Relaxed structures from a DFT study of these cases:
- a 2-atom Mg cluster on bare wurtzite ZnO(10-10)
- a single Mg adatom on bare wurtzite ZnO(10-10)
- a 3-atom Mg cluster on bare wurtzite ZnO(10-10)
- a 4-atom Mg cluster on bare wurtzite ZnO(10-10)

They can include metastable forms and reference structures, such as a clean host or a free molecule. Learned potentials proposed many of the starting structures, and made any amorphous part.

A slab (MgO64Zn64), relaxed in r2SCAN+rVV10 with the first 64 atoms held:
129
Lattice="12.9027 0 0 0 10.3924 0 0 0 27.8" pbc="T T F"
O 1.607 1.972 2
O 4.833 1.972 2
O 8.059 1.972 2
O 11.284 1.972 2
O 1.607 7.168 2
O 4.833 7.168 2
O 8.059 7.168 2
O 11.284 7.168 2
Zn 1.607 0.163 2.344
Zn 4.833 0.163 2.344
Zn 8.059 0.163 2.344
Zn 11.284 0.163 2.344
Zn 1.607 5.359 2.344
Zn 4.833 5.359 2.344
Zn 8.059 5.359 2.344
Zn 11.284 5.359 2.344
Zn 3.22 2.578 2.815
Zn 6.446 2.578 2.815
Zn 9.671 2.578 2.815
Zn 12.897 2.578 2.815
Zn 3.22 7.774 2.815
Zn 6.446 7.774 2.815
Zn 9.671 7.774 2.815
Zn 12.897 7.774 2.815
O 3.22 4.541 2.964
O 6.446 4.541 2.964
O 9.671 4.541 2.964
O 12.897 4.541 2.964
O 3.22 9.737 2.964
O 6.446 9.737 2.964
O 9.671 9.737 2.964
O 12.897 9.737 2.964
O 3.22 1.941 4.765
O 6.446 1.941 4.765
O 9.671 1.941 4.765
O 12.897 1.941 4.765
O 3.22 7.137 4.765
O 6.446 7.137 4.765
O 9.671 7.137 4.765
O 12.897 7.137 4.765
Zn 3.22 5.179 4.878
Zn 6.446 5.179 4.878
Zn 9.671 5.179 4.878
Zn 12.897 5.179 4.878
Zn 3.22 10.376 4.878
Zn 6.446 10.376 4.878
Zn 9.671 10.376 4.878
Zn 12.897 10.376 4.878
Zn 1.607 2.556 5.675
Zn 4.833 2.556 5.675
Zn 8.059 2.556 5.675
Zn 11.284 2.556 5.675
Zn 1.607 7.752 5.675
Zn 4.833 7.752 5.675
Zn 8.059 7.752 5.675
Zn 11.284 7.752 5.675
O 1.607 4.53 5.758
O 4.833 4.53 5.758
O 8.059 4.53 5.758
O 11.284 4.53 5.758
O 1.607 9.726 5.758
O 4.833 9.726 5.758
O 8.059 9.726 5.758
O 11.284 9.726 5.758
O 8.021 1.921 7.549
O 11.323 1.921 7.548
O 1.605 1.942 7.57
O 4.835 1.941 7.57
Zn 8.008 5.186 7.592
Zn 11.335 5.187 7.592
O 1.584 7.136 7.587
O 4.858 7.136 7.587
O 8.053 7.143 7.558
O 11.289 7.144 7.559
Zn 1.609 10.348 7.644
Zn 4.832 10.347 7.644
Zn 8.028 10.338 7.634
Zn 11.315 10.338 7.634
Zn 1.595 5.163 7.661
Zn 4.845 5.163 7.661
O 9.672 4.434 8.336
Zn 9.672 2.464 8.39
Zn 3.22 2.593 8.441
Zn 9.67 7.846 8.428
Zn 0 2.589 8.461
Zn 6.44 2.587 8.46
Zn 3.221 7.768 8.455
Zn 6.476 7.775 8.528
Zn 12.868 7.776 8.525
O 9.671 9.794 8.526
O 3.22 4.555 8.575
O 6.472 4.555 8.623
O 12.87 4.556 8.624
O 0.006 9.74 8.567
O 3.22 9.733 8.551
O 6.435 9.739 8.567
Zn 9.672 5.178 10.054
O 9.671 7.095 10.249
O 9.673 1.961 10.342
O 3.22 1.954 10.361
O 6.472 1.958 10.389
O 12.87 1.964 10.391
O 3.221 7.152 10.391
Zn 3.22 5.186 10.532
O 6.52 7.167 10.453
O 12.827 7.167 10.451
Zn 6.476 10.345 10.515
Zn 9.671 10.344 10.486
Zn 3.221 10.368 10.492
Zn 12.869 10.351 10.514
Zn 6.496 5.221 10.564
Zn 12.846 5.221 10.566
Zn 1.607 2.762 10.974
Zn 4.834 2.761 10.973
Zn 8.072 2.773 10.98
Zn 11.27 2.78 10.984
Zn 1.581 7.964 10.99
Zn 4.861 7.961 10.992
O 1.571 4.577 11.328
O 4.869 4.576 11.326
Zn 8.179 7.87 11.315
Zn 11.166 7.877 11.294
O 8.078 9.736 11.315
O 11.267 9.741 11.314
O 1.605 9.784 11.31
O 4.837 9.781 11.31
O 8.243 4.622 11.399
O 11.097 4.629 11.406
Mg 9.662 5.494 12.554

A slab (MgO64Zn64), relaxed in r2SCAN+rVV10 with the first 64 atoms held:
129
Lattice="12.9027 0 0 0 10.3924 0 0 0 27.8" pbc="T T F"
O 1.607 1.972 2
O 4.833 1.972 2
O 8.059 1.972 2
O 11.284 1.972 2
O 1.607 7.168 2
O 4.833 7.168 2
O 8.059 7.168 2
O 11.284 7.168 2
Zn 1.607 0.163 2.344
Zn 4.833 0.163 2.344
Zn 8.059 0.163 2.344
Zn 11.284 0.163 2.344
Zn 1.607 5.359 2.344
Zn 4.833 5.359 2.344
Zn 8.059 5.359 2.344
Zn 11.284 5.359 2.344
Zn 3.22 2.578 2.815
Zn 6.446 2.578 2.815
Zn 9.671 2.578 2.815
Zn 12.897 2.578 2.815
Zn 3.22 7.774 2.815
Zn 6.446 7.774 2.815
Zn 9.671 7.774 2.815
Zn 12.897 7.774 2.815
O 3.22 4.541 2.964
O 6.446 4.541 2.964
O 9.671 4.541 2.964
O 12.897 4.541 2.964
O 3.22 9.737 2.964
O 6.446 9.737 2.964
O 9.671 9.737 2.964
O 12.897 9.737 2.964
O 3.22 1.941 4.765
O 6.446 1.941 4.765
O 9.671 1.941 4.765
O 12.897 1.941 4.765
O 3.22 7.137 4.765
O 6.446 7.137 4.765
O 9.671 7.137 4.765
O 12.897 7.137 4.765
Zn 3.22 5.179 4.878
Zn 6.446 5.179 4.878
Zn 9.671 5.179 4.878
Zn 12.897 5.179 4.878
Zn 3.22 10.376 4.878
Zn 6.446 10.376 4.878
Zn 9.671 10.376 4.878
Zn 12.897 10.376 4.878
Zn 1.607 2.556 5.675
Zn 4.833 2.556 5.675
Zn 8.059 2.556 5.675
Zn 11.284 2.556 5.675
Zn 1.607 7.752 5.675
Zn 4.833 7.752 5.675
Zn 8.059 7.752 5.675
Zn 11.284 7.752 5.675
O 1.607 4.53 5.758
O 4.833 4.53 5.758
O 8.059 4.53 5.758
O 11.284 4.53 5.758
O 1.607 9.726 5.758
O 4.833 9.726 5.758
O 8.059 9.726 5.758
O 11.284 9.726 5.758
O 8.036 7.126 7.549
O 11.307 7.125 7.548
O 1.602 1.922 7.565
O 4.836 1.922 7.565
O 8.051 1.942 7.564
O 11.291 1.941 7.564
Zn 1.607 5.161 7.641
Zn 4.833 5.16 7.641
Zn 8.043 5.156 7.637
Zn 11.3 5.155 7.637
O 1.596 7.141 7.577
O 4.843 7.14 7.576
Zn 8.014 10.367 7.605
Zn 11.328 10.367 7.605
Zn 1.599 10.337 7.659
Zn 4.838 10.337 7.659
Zn 3.219 2.574 8.442
Zn 9.671 2.619 8.408
Zn 9.672 7.731 8.409
O 9.671 9.704 8.421
Zn 0 2.579 8.462
Zn 6.438 2.579 8.461
O 9.671 4.561 8.537
Zn 3.22 7.774 8.45
Zn 6.459 7.777 8.479
Zn 12.882 7.777 8.482
O 0 4.539 8.568
O 3.22 4.536 8.551
O 6.44 4.539 8.568
O 3.219 9.735 8.578
O 6.463 9.743 8.61
O 12.877 9.743 8.614
Zn 9.671 0.016 10.188
O 9.67 1.954 10.325
O 9.674 7.152 10.294
O 3.218 1.939 10.365
O 6.461 1.92 10.381
O 12.88 1.92 10.382
O 3.22 7.144 10.375
O 6.478 7.175 10.405
O 12.863 7.176 10.408
Zn 3.22 5.171 10.497
Zn 6.449 5.194 10.508
Zn 9.672 5.19 10.479
Zn 12.894 5.194 10.508
Zn 3.217 10.367 10.53
Zn 6.496 10.352 10.556
Zn 12.842 10.35 10.559
Zn 1.598 2.756 10.973
Zn 4.839 2.755 10.973
Zn 8.061 2.776 10.984
Zn 11.277 2.771 10.99
Zn 1.607 7.955 10.997
Zn 4.833 7.957 10.996
Zn 8.101 7.848 11.166
Zn 11.242 7.85 11.177
O 1.603 4.569 11.312
O 4.837 4.568 11.312
O 8.067 4.584 11.32
O 11.277 4.581 11.319
O 1.579 9.771 11.343
O 4.857 9.773 11.342
O 8.206 9.79 11.414
O 11.13 9.795 11.425
Mg 9.663 9.643 12.74

A slab (MgO64Zn64), relaxed in r2SCAN+rVV10 with the first 64 atoms held:
129
Lattice="12.9027 0 0 0 10.3924 0 0 0 27.8" pbc="T T F"
O 1.607 1.972 2
O 4.833 1.972 2
O 8.059 1.972 2
O 11.284 1.972 2
O 1.607 7.168 2
O 4.833 7.168 2
O 8.059 7.168 2
O 11.284 7.168 2
Zn 1.607 0.163 2.344
Zn 4.833 0.163 2.344
Zn 8.059 0.163 2.344
Zn 11.284 0.163 2.344
Zn 1.607 5.359 2.344
Zn 4.833 5.359 2.344
Zn 8.059 5.359 2.344
Zn 11.284 5.359 2.344
Zn 3.22 2.578 2.815
Zn 6.446 2.578 2.815
Zn 9.671 2.578 2.815
Zn 12.897 2.578 2.815
Zn 3.22 7.774 2.815
Zn 6.446 7.774 2.815
Zn 9.671 7.774 2.815
Zn 12.897 7.774 2.815
O 3.22 4.541 2.964
O 6.446 4.541 2.964
O 9.671 4.541 2.964
O 12.897 4.541 2.964
O 3.22 9.737 2.964
O 6.446 9.737 2.964
O 9.671 9.737 2.964
O 12.897 9.737 2.964
O 3.22 1.941 4.765
O 6.446 1.941 4.765
O 9.671 1.941 4.765
O 12.897 1.941 4.765
O 3.22 7.137 4.765
O 6.446 7.137 4.765
O 9.671 7.137 4.765
O 12.897 7.137 4.765
Zn 3.22 5.179 4.878
Zn 6.446 5.179 4.878
Zn 9.671 5.179 4.878
Zn 12.897 5.179 4.878
Zn 3.22 10.376 4.878
Zn 6.446 10.376 4.878
Zn 9.671 10.376 4.878
Zn 12.897 10.376 4.878
Zn 1.607 2.556 5.675
Zn 4.833 2.556 5.675
Zn 8.059 2.556 5.675
Zn 11.284 2.556 5.675
Zn 1.607 7.752 5.675
Zn 4.833 7.752 5.675
Zn 8.059 7.752 5.675
Zn 11.284 7.752 5.675
O 1.607 4.53 5.758
O 4.833 4.53 5.758
O 8.059 4.53 5.758
O 11.284 4.53 5.758
O 1.607 9.726 5.758
O 4.833 9.726 5.758
O 8.059 9.726 5.758
O 11.284 9.726 5.758
O 4.811 7.128 7.546
O 8.08 7.128 7.546
O 1.611 1.923 7.564
O 4.824 1.942 7.563
O 8.067 1.942 7.563
O 11.28 1.923 7.565
Zn 1.609 5.164 7.641
Zn 4.818 5.159 7.637
Zn 8.073 5.159 7.637
Zn 11.282 5.164 7.641
O 1.62 7.143 7.578
O 11.271 7.143 7.577
Zn 4.787 10.368 7.606
Zn 8.104 10.368 7.606
Zn 1.615 10.337 7.66
Zn 11.276 10.337 7.66
Zn 6.446 2.618 8.405
Zn 12.897 2.578 8.44
Zn 6.445 7.743 8.406
Zn 12.897 7.775 8.449
O 6.446 9.717 8.425
Zn 3.212 2.581 8.46
Zn 9.679 2.58 8.46
O 12.897 4.54 8.55
O 6.446 4.558 8.536
Zn 3.239 7.779 8.485
Zn 9.652 7.78 8.484
O 3.216 4.54 8.568
O 9.676 4.54 8.568
O 3.239 9.745 8.614
O 9.652 9.745 8.614
O 12.897 9.735 8.576
Zn 6.446 0.022 10.198
O 6.446 1.962 10.325
O 6.445 7.159 10.281
O 3.239 1.922 10.379
O 9.65 1.921 10.38
O 12.896 1.944 10.361
O 12.897 7.149 10.375
O 3.255 7.182 10.409
O 9.637 7.182 10.408
Zn 3.219 5.203 10.508
Zn 6.445 5.203 10.474
Zn 9.672 5.203 10.508
Zn 12.896 5.175 10.498
Zn 12.897 10.372 10.529
Zn 3.282 10.35 10.564
Zn 9.608 10.35 10.564
Zn 1.617 2.755 10.969
Zn 4.836 2.792 10.971
Zn 8.055 2.793 10.972
Zn 11.274 2.754 10.97
Zn 1.608 7.964 10.994
Zn 11.283 7.964 10.994
Zn 4.881 7.828 11.205
Zn 8.01 7.829 11.2
O 1.61 4.567 11.311
O 4.84 4.596 11.32
O 8.05 4.598 11.32
O 11.28 4.567 11.311
O 1.633 9.78 11.34
O 11.257 9.781 11.341
O 4.984 9.788 11.423
O 7.906 9.787 11.424
Mg 6.444 9.571 12.732

A slab (MgO64Zn64), relaxed in r2SCAN+rVV10 with the first 64 atoms held:
129
Lattice="12.9027 0 0 0 10.3924 0 0 0 27.8" pbc="T T F"
O 1.607 1.972 2
O 4.833 1.972 2
O 8.059 1.972 2
O 11.284 1.972 2
O 1.607 7.168 2
O 4.833 7.168 2
O 8.059 7.168 2
O 11.284 7.168 2
Zn 1.607 0.163 2.344
Zn 4.833 0.163 2.344
Zn 8.059 0.163 2.344
Zn 11.284 0.163 2.344
Zn 1.607 5.359 2.344
Zn 4.833 5.359 2.344
Zn 8.059 5.359 2.344
Zn 11.284 5.359 2.344
Zn 3.22 2.578 2.815
Zn 6.446 2.578 2.815
Zn 9.671 2.578 2.815
Zn 12.897 2.578 2.815
Zn 3.22 7.774 2.815
Zn 6.446 7.774 2.815
Zn 9.671 7.774 2.815
Zn 12.897 7.774 2.815
O 3.22 4.541 2.964
O 6.446 4.541 2.964
O 9.671 4.541 2.964
O 12.897 4.541 2.964
O 3.22 9.737 2.964
O 6.446 9.737 2.964
O 9.671 9.737 2.964
O 12.897 9.737 2.964
O 3.22 1.941 4.765
O 6.446 1.941 4.765
O 9.671 1.941 4.765
O 12.897 1.941 4.765
O 3.22 7.137 4.765
O 6.446 7.137 4.765
O 9.671 7.137 4.765
O 12.897 7.137 4.765
Zn 3.22 5.179 4.878
Zn 6.446 5.179 4.878
Zn 9.671 5.179 4.878
Zn 12.897 5.179 4.878
Zn 3.22 10.376 4.878
Zn 6.446 10.376 4.878
Zn 9.671 10.376 4.878
Zn 12.897 10.376 4.878
Zn 1.607 2.556 5.675
Zn 4.833 2.556 5.675
Zn 8.059 2.556 5.675
Zn 11.284 2.556 5.675
Zn 1.607 7.752 5.675
Zn 4.833 7.752 5.675
Zn 8.059 7.752 5.675
Zn 11.284 7.752 5.675
O 1.607 4.53 5.758
O 4.833 4.53 5.758
O 8.059 4.53 5.758
O 11.284 4.53 5.758
O 1.607 9.726 5.758
O 4.833 9.726 5.758
O 8.059 9.726 5.758
O 11.284 9.726 5.758
O 8.031 7.09 7.543
O 11.312 7.09 7.543
Zn 8.037 0.004 7.597
Zn 11.306 0.004 7.597
O 1.575 1.95 7.597
O 4.866 1.95 7.598
O 8.071 1.962 7.556
O 11.273 1.961 7.556
Zn 8.056 5.102 7.643
Zn 11.287 5.102 7.643
Zn 1.609 5.152 7.639
Zn 4.831 5.152 7.639
O 1.613 7.14 7.564
O 4.827 7.14 7.564
Zn 1.593 10.37 7.652
Zn 4.847 10.37 7.652
Zn 9.671 7.698 8.361
Zn 3.22 7.804 8.433
Zn 6.445 7.781 8.42
Zn 12.899 7.78 8.421
O 9.672 9.646 8.417
Zn 3.22 2.581 8.45
Zn 6.504 2.59 8.527
Zn 12.84 2.59 8.526
O 3.22 4.544 8.55
O 9.671 4.495 8.532
O 6.43 4.55 8.556
O 0.01 4.55 8.556
O 6.475 9.749 8.599
O 12.868 9.748 8.598
O 3.22 9.765 8.571
Zn 9.672 2.53 8.662
Zn 9.675 0.437 9.959
O 9.671 7.152 10.308
O 3.22 1.982 10.396
O 3.221 7.17 10.355
O 6.474 7.182 10.359
O 12.869 7.182 10.36
Zn 3.22 0.015 10.528
Zn 12.858 0.05 10.517
Zn 6.487 0.051 10.517
O 6.557 1.998 10.471
O 12.787 1.996 10.47
Zn 3.221 5.187 10.489
Zn 6.476 5.173 10.494
Zn 9.671 5.159 10.466
Zn 12.866 5.173 10.494
Zn 8.085 8.039 10.842
Zn 11.257 8.039 10.842
Zn 1.602 7.979 10.945
Zn 4.84 7.98 10.945
Zn 1.56 2.788 10.971
Zn 4.879 2.787 10.971
Zn 8.255 2.675 11.309
Zn 11.082 2.672 11.298
O 8.071 4.541 11.257
O 11.271 4.538 11.255
O 1.601 4.608 11.301
O 4.84 4.607 11.301
O 1.566 9.793 11.313
O 4.875 9.794 11.312
O 8.248 9.86 11.303
O 11.096 9.861 11.301
O 9.67 1.963 12.411
Mg 9.671 0.101 12.461

A slab (MgO64Zn64), relaxed in PBEsol with the first 64 atoms held:
129
Lattice="12.9027 0 0 0 10.3924 0 0 0 27.8" pbc="T T F"
O 1.607 1.972 2
O 4.833 1.972 2
O 8.059 1.972 2
O 11.284 1.972 2
O 1.607 7.168 2
O 4.833 7.168 2
O 8.059 7.168 2
O 11.284 7.168 2
Zn 1.607 0.163 2.344
Zn 4.833 0.163 2.344
Zn 8.059 0.163 2.344
Zn 11.284 0.163 2.344
Zn 1.607 5.359 2.344
Zn 4.833 5.359 2.344
Zn 8.059 5.359 2.344
Zn 11.284 5.359 2.344
Zn 3.22 2.578 2.815
Zn 6.446 2.578 2.815
Zn 9.671 2.578 2.815
Zn 12.897 2.578 2.815
Zn 3.22 7.774 2.815
Zn 6.446 7.774 2.815
Zn 9.671 7.774 2.815
Zn 12.897 7.774 2.815
O 3.22 4.541 2.964
O 6.446 4.541 2.964
O 9.671 4.541 2.964
O 12.897 4.541 2.964
O 3.22 9.737 2.964
O 6.446 9.737 2.964
O 9.671 9.737 2.964
O 12.897 9.737 2.964
O 3.22 1.941 4.765
O 6.446 1.941 4.765
O 9.671 1.941 4.765
O 12.897 1.941 4.765
O 3.22 7.137 4.765
O 6.446 7.137 4.765
O 9.671 7.137 4.765
O 12.897 7.137 4.765
Zn 3.22 5.179 4.878
Zn 6.446 5.179 4.878
Zn 9.671 5.179 4.878
Zn 12.897 5.179 4.878
Zn 3.22 10.376 4.878
Zn 6.446 10.376 4.878
Zn 9.671 10.376 4.878
Zn 12.897 10.376 4.878
Zn 1.607 2.556 5.675
Zn 4.833 2.556 5.675
Zn 8.059 2.556 5.675
Zn 11.284 2.556 5.675
Zn 1.607 7.752 5.675
Zn 4.833 7.752 5.675
Zn 8.059 7.752 5.675
Zn 11.284 7.752 5.675
O 1.607 4.53 5.758
O 4.833 4.53 5.758
O 8.059 4.53 5.758
O 11.284 4.53 5.758
O 1.607 9.726 5.758
O 4.833 9.726 5.758
O 8.059 9.726 5.758
O 11.284 9.726 5.758
O 1.611 1.925 7.571
O 4.829 1.944 7.572
O 8.062 1.944 7.572
O 11.28 1.925 7.571
Zn 1.605 5.157 7.644
Zn 4.817 5.157 7.639
Zn 8.075 5.156 7.639
Zn 11.286 5.157 7.644
O 1.611 7.138 7.575
O 4.814 7.13 7.559
O 8.078 7.13 7.559
O 11.28 7.138 7.575
Zn 4.792 10.368 7.61
Zn 8.099 10.368 7.61
Zn 1.611 10.34 7.66
Zn 11.28 10.34 7.661
Zn 6.446 2.626 8.423
Zn 6.446 7.735 8.425
Zn 3.214 2.582 8.467
Zn 9.677 2.582 8.467
Zn 12.897 2.577 8.452
Zn 3.223 7.784 8.469
Zn 9.669 7.783 8.469
Zn 12.897 7.777 8.457
O 6.446 9.711 8.454
O 3.215 4.543 8.579
O 9.677 4.543 8.579
O 12.897 4.54 8.57
O 6.446 4.572 8.557
O 3.238 9.75 8.626
O 9.653 9.75 8.627
O 12.897 9.739 8.595
Zn 6.446 0.041 10.218
O 6.446 7.169 10.34
O 3.238 1.933 10.4
O 9.653 1.933 10.4
O 12.897 1.942 10.38
O 6.446 1.973 10.358
O 12.897 7.144 10.387
O 3.223 7.17 10.399
O 9.668 7.17 10.399
Zn 3.214 5.192 10.521
Zn 6.446 5.197 10.5
Zn 9.678 5.192 10.521
Zn 12.897 5.173 10.521
Zn 3.258 10.371 10.569
Zn 9.634 10.37 10.569
Zn 12.897 10.375 10.551
Zn 1.611 2.776 10.974
Zn 4.832 2.814 10.987
Zn 8.06 2.814 10.987
Zn 11.28 2.776 10.975
Zn 1.595 7.987 10.992
Zn 11.297 7.987 10.992
Zn 4.836 7.895 11.09
Zn 8.056 7.895 11.091
O 1.609 4.58 11.353
O 4.837 4.616 11.358
O 8.054 4.616 11.358
O 11.282 4.58 11.353
O 1.632 9.791 11.385
O 11.259 9.791 11.385
O 4.971 9.797 11.458
O 7.92 9.797 11.458
Mg 6.446 9.658 12.762

A slab (MgO64Zn64), relaxed in rev-vdW-DF2 with the first 64 atoms held:
129
Lattice="12.9027 0 0 0 10.3924 0 0 0 27.8" pbc="T T F"
O 1.607 1.972 2
O 4.833 1.972 2
O 8.059 1.972 2
O 11.284 1.972 2
O 1.607 7.168 2
O 4.833 7.168 2
O 8.059 7.168 2
O 11.284 7.168 2
Zn 1.607 0.163 2.344
Zn 4.833 0.163 2.344
Zn 8.059 0.163 2.344
Zn 11.284 0.163 2.344
Zn 1.607 5.359 2.344
Zn 4.833 5.359 2.344
Zn 8.059 5.359 2.344
Zn 11.284 5.359 2.344
Zn 3.22 2.578 2.815
Zn 6.446 2.578 2.815
Zn 9.671 2.578 2.815
Zn 12.897 2.578 2.815
Zn 3.22 7.774 2.815
Zn 6.446 7.774 2.815
Zn 9.671 7.774 2.815
Zn 12.897 7.774 2.815
O 3.22 4.541 2.964
O 6.446 4.541 2.964
O 9.671 4.541 2.964
O 12.897 4.541 2.964
O 3.22 9.737 2.964
O 6.446 9.737 2.964
O 9.671 9.737 2.964
O 12.897 9.737 2.964
O 3.22 1.941 4.765
O 6.446 1.941 4.765
O 9.671 1.941 4.765
O 12.897 1.941 4.765
O 3.22 7.137 4.765
O 6.446 7.137 4.765
O 9.671 7.137 4.765
O 12.897 7.137 4.765
Zn 3.22 5.179 4.878
Zn 6.446 5.179 4.878
Zn 9.671 5.179 4.878
Zn 12.897 5.179 4.878
Zn 3.22 10.376 4.878
Zn 6.446 10.376 4.878
Zn 9.671 10.376 4.878
Zn 12.897 10.376 4.878
Zn 1.607 2.556 5.675
Zn 4.833 2.556 5.675
Zn 8.059 2.556 5.675
Zn 11.284 2.556 5.675
Zn 1.607 7.752 5.675
Zn 4.833 7.752 5.675
Zn 8.059 7.752 5.675
Zn 11.284 7.752 5.675
O 1.607 4.53 5.758
O 4.833 4.53 5.758
O 8.059 4.53 5.758
O 11.284 4.53 5.758
O 1.607 9.726 5.758
O 4.833 9.726 5.758
O 8.059 9.726 5.758
O 11.284 9.726 5.758
O 1.611 1.926 7.593
O 4.827 1.943 7.59
O 8.064 1.943 7.591
O 11.28 1.926 7.593
O 1.613 7.141 7.599
O 4.814 7.129 7.579
O 8.078 7.129 7.579
O 11.278 7.141 7.599
Zn 4.792 10.355 7.635
Zn 8.1 10.355 7.635
Zn 4.815 5.145 7.662
Zn 8.076 5.145 7.662
Zn 11.286 5.15 7.669
Zn 1.605 5.15 7.67
Zn 1.612 10.33 7.689
Zn 11.28 10.331 7.689
Zn 3.215 2.565 8.528
Zn 6.446 2.601 8.483
Zn 9.677 2.565 8.528
Zn 12.897 2.563 8.511
Zn 6.446 7.717 8.483
Zn 3.228 7.77 8.534
Zn 9.664 7.77 8.534
Zn 12.897 7.763 8.518
O 6.446 9.706 8.508
O 3.214 4.54 8.636
O 9.677 4.54 8.636
O 12.897 4.54 8.627
O 6.446 4.564 8.607
O 3.239 9.748 8.684
O 9.652 9.748 8.684
O 12.897 9.738 8.653
Zn 6.446 10.384 10.301
O 6.446 1.946 10.427
O 6.446 7.162 10.408
O 3.24 1.923 10.474
O 9.652 1.923 10.474
O 12.897 1.935 10.455
O 12.897 7.138 10.463
O 3.232 7.164 10.478
O 9.66 7.164 10.478
Zn 3.215 5.174 10.594
Zn 6.446 5.178 10.559
Zn 9.677 5.174 10.594
Zn 12.897 5.156 10.596
Zn 12.897 10.356 10.629
Zn 3.261 10.348 10.653
Zn 9.63 10.348 10.653
Zn 1.614 2.745 11.123
Zn 11.278 2.745 11.123
Zn 4.84 2.777 11.134
Zn 8.051 2.777 11.133
Zn 1.6 7.948 11.145
Zn 11.292 7.948 11.145
Zn 4.846 7.838 11.263
Zn 8.045 7.838 11.264
O 1.61 4.57 11.466
O 4.841 4.602 11.464
O 8.051 4.602 11.464
O 11.282 4.57 11.466
O 1.633 9.776 11.499
O 11.259 9.776 11.499
O 4.973 9.777 11.576
O 7.918 9.777 11.575
Mg 6.446 9.678 12.895

A slab (Mg2O64Zn64), relaxed in r2SCAN+rVV10 with the first 64 atoms held:
130
Lattice="12.9027 0 0 0 10.3924 0 0 0 27.8" pbc="T T F"
O 1.607 1.972 2
O 4.833 1.972 2
O 8.059 1.972 2
O 11.284 1.972 2
O 1.607 7.168 2
O 4.833 7.168 2
O 8.059 7.168 2
O 11.284 7.168 2
Zn 1.607 0.163 2.344
Zn 4.833 0.163 2.344
Zn 8.059 0.163 2.344
Zn 11.284 0.163 2.344
Zn 1.607 5.359 2.344
Zn 4.833 5.359 2.344
Zn 8.059 5.359 2.344
Zn 11.284 5.359 2.344
Zn 3.22 2.578 2.815
Zn 6.446 2.578 2.815
Zn 9.671 2.578 2.815
Zn 12.897 2.578 2.815
Zn 3.22 7.774 2.815
Zn 6.446 7.774 2.815
Zn 9.671 7.774 2.815
Zn 12.897 7.774 2.815
O 3.22 4.541 2.964
O 6.446 4.541 2.964
O 9.671 4.541 2.964
O 12.897 4.541 2.964
O 3.22 9.737 2.964
O 6.446 9.737 2.964
O 9.671 9.737 2.964
O 12.897 9.737 2.964
O 3.22 1.941 4.765
O 6.446 1.941 4.765
O 9.671 1.941 4.765
O 12.897 1.941 4.765
O 3.22 7.137 4.765
O 6.446 7.137 4.765
O 9.671 7.137 4.765
O 12.897 7.137 4.765
Zn 3.22 5.179 4.878
Zn 6.446 5.179 4.878
Zn 9.671 5.179 4.878
Zn 12.897 5.179 4.878
Zn 3.22 10.376 4.878
Zn 6.446 10.376 4.878
Zn 9.671 10.376 4.878
Zn 12.897 10.376 4.878
Zn 1.607 2.556 5.675
Zn 4.833 2.556 5.675
Zn 8.059 2.556 5.675
Zn 11.284 2.556 5.675
Zn 1.607 7.752 5.675
Zn 4.833 7.752 5.675
Zn 8.059 7.752 5.675
Zn 11.284 7.752 5.675
O 1.607 4.53 5.758
O 4.833 4.53 5.758
O 8.059 4.53 5.758
O 11.284 4.53 5.758
O 1.607 9.726 5.758
O 4.833 9.726 5.758
O 8.059 9.726 5.758
O 11.284 9.726 5.758
O 4.832 1.93 7.574
O 8.064 1.931 7.577
O 1.63 1.963 7.577
O 11.262 1.961 7.577
Zn 1.657 5.169 7.605
Zn 11.236 5.168 7.605
O 1.641 7.132 7.571
O 4.824 7.14 7.592
O 8.069 7.138 7.591
O 11.252 7.131 7.571
Zn 1.696 10.389 7.572
Zn 11.196 10.386 7.574
Zn 4.833 5.16 7.656
Zn 8.06 5.158 7.656
Zn 4.835 10.34 7.654
Zn 8.058 10.341 7.654
O 12.899 9.691 8.301
Zn 3.248 2.625 8.445
Zn 12.895 2.632 8.366
Zn 12.897 7.731 8.377
Zn 6.447 2.576 8.455
Zn 9.649 2.623 8.454
O 12.898 4.587 8.525
Zn 3.225 7.783 8.497
Zn 6.447 7.787 8.461
Zn 9.666 7.781 8.497
O 6.446 4.543 8.601
O 3.199 9.757 8.646
O 6.446 9.752 8.608
O 9.692 9.755 8.647
O 3.201 4.582 8.659
O 9.691 4.582 8.657
Zn 12.895 10.363 10.021
O 12.901 1.929 10.276
Zn 12.895 5.36 10.292
O 3.24 2.004 10.381
O 6.443 1.964 10.402
O 9.654 2.006 10.388
O 6.447 7.173 10.402
O 12.895 7.312 10.391
Zn 3.221 0.049 10.545
Zn 9.668 0.052 10.546
Zn 6.448 5.211 10.535
O 3.139 7.215 10.474
O 9.749 7.205 10.472
Zn 3.155 5.242 10.586
Zn 9.738 5.23 10.585
Zn 6.445 10.383 10.556
Zn 1.626 2.74 10.993
Zn 11.27 2.713 11.04
Zn 4.86 2.837 11.003
Zn 8.028 2.83 11.005
Zn 4.831 7.972 11.025
Zn 8.063 7.973 11.027
Zn 1.596 8.148 11.069
Zn 11.287 8.148 11.065
O 4.792 4.646 11.374
O 8.099 4.639 11.377
O 4.798 9.793 11.384
O 8.092 9.794 11.385
O 1.416 10.021 11.427
O 11.471 10.021 11.426
O 1.438 4.598 11.476
O 11.455 4.589 11.473
Mg 12.89 0.679 12.426
Mg 12.899 4.053 12.731
